DFT results

PH3 on amorphous SiO2 with 4.1 OH/nm², non-dissociative adsorption, θ = 0.69 nm⁻² / ωB97M-V//r2SCAN+rVV10 (remark: the same calculation in r2SCAN+rVV10 missed its lab check; one small patch, and a learned potential made the glass; the surface is metastable, as it has a lower form) / adsorption energy (negative if bound) -0.46 eV
Si2Cl6 adsorbed on amorphous Al2O3 with 7.2 OH per nm², coverage 0.90 per nm², intact / rev-vdW-DF2//r2SCAN+rVV10 (remark: not checked against measurements; one small patch, and a learned potential made the glass; the surface is metastable, as it has a lower form; a bond of the surface opens) / adsorption energy (negative if bound) -1.13 eV
butanal adsorbed on hydroxylated monoclinic HfO2(-111), with 2.3 terminal OH and 2.3 bridging OH per nm², coverage 0.76 per nm², intact / r2SCAN+rVV10 (remark: not checked against measurements; a bond of the surface opens) / adsorption energy (negative if bound) -1.55 eV
Cl2 adsorption on Si(100)-2×1 with a single F on each atom of every dimer, non-dissociative adsorption, θ = 0.85 nm⁻² / ωB97M-V//r2SCAN+rVV10 (remark: not checked against measurements; at best metastable, as a reacted form is lower in r2SCAN+rVV10) / adsorption energy (negative if bound) -0.22 eV
WOCl4 adsorbed on Ru(0001)-(2×2)-O with 0.25 ML O in hcp hollows, non-dissociative adsorption, θ = 0.99 nm⁻² / r2SCAN+rVV10 (remark: not checked against measurements; at best metastable, as a reacted form is lower in r2SCAN+rVV10) / adsorption energy (negative if bound) -3.07 eV
MoOI3* on Mo(110) / optB88-vdW//rev-vdW-DF2 (remark: the same calculation in rev-vdW-DF2 missed its lab check; some starts fell apart, so it may be short-lived) / adsorption energy (negative if bound) -6.79 eV / formation energy (against Mo(s), HI(g), H2O(g) and H2(g)) -7.86 eV